DFT results

Calculations on a (110) slab of tetragonal PbSnTe2 in P4/mmm (12.7 Å film) with DFT (LDA) yield an ionization energy of 4.6 eV. With DFT (r2SCAN), we obtain for D022 NbPd3 in I4/mmm (remark: doubtful: it includes the strain energy of another functional's geometry) a formation energy of -0.4 eV per atom.